{"compound": "4H-silicon carbide", "space_group": "P63mc", "system": "rhodium at an interstitial site, 4H polytype, charge +2, spin 1/2, about Cs symmetry, nucleus: C with 4 Si at 1.91 to 2.01 Å and 1 Rh at 2.20 Å, 2.2 Å from the atom with the most spin, mean of 2 alike", "method": "PBEsol on HSE06 geometries", "isotropic HFCC for ¹³C [MHz]": 6.88, "anisotropic ¹³C HFC A_aniso (A∥ = A_iso + 2A_aniso) [MHz]": 2.09, "net spin within the atom's Voronoi cell [electrons]": 0.016}